Q: What does PBEsol give for the band of the symmetric C-H stretch of CH3 bonded to N (5 modes per cell) at the reacting site after the step La-O-H* + Hf(NMe2)4 → La-O-Hf(NMe2)3* + HNMe2 (earlier: LaCp3 binds at O-H and loses Cp as CpH, then H2O replaces the grafted group's Cp with OH, releasing CpH (twice)) on low-cristobalite SiO₂(101) (single-silanol coverage: 4.9 nm⁻²) (1.6 nm² surface cell) (remark: such values missed their lab check in r2SCAN+rVV10; another conformer than in r2SCAN+rVV10; other bonds also changed, which the equation doesn't show; the product may have lower forms)?
A: The harmonic wavenumber (intensity-weighted mean) is 2863 cm-1.